Simulation summary

When V-substituted ZnO (P63mc, Zn-site dopant fraction 6.25%, dopant concentration 2.6×10²¹ cm⁻³) (neutral dopants in a periodic supercell, undoped r2SCAN lattice parameters, without SOC) is calculated with LAK on r2SCAN geometries (remark: the same calculation in HSE06 missed its lab check; the mass is rough, as the band is strongly mixed), the electron optical mass is 0.659 mₑ and the bare free-carrier plasmon energy is 2.35 eV.
We ran HSE06 on r2SCAN geometries on MgZnO2 (Pmc21) with 3.12% of the O sites occupied by H (1.3×10²¹ cm⁻³) (ordered alloy, periodic array of neutral dopants, site beside 2 Mg and 2 Zn, at the undoped r2SCAN lattice, site symmetry m, no spin-orbit coupling) (remark: this method missed its lab check; another form is close in energy, and other methods may prefer it) and found that its electron optical mass is 0.593 mₑ and its bare free-carrier plasmon energy is 1.75 eV.
We ran r2SCAN meta-GGA on Si-doped AlAs (F-43m, 6.25% of Al sites substituted, 1.4×10²¹ cm⁻³) (neutral dopants in a periodic supercell, undoped r2SCAN lattice parameters, without SOC) (remark: the same calculation in HSE06 missed its lab check) and found that its electron optical mass is 0.501 mₑ and its bare free-carrier plasmon energy is 1.94 eV.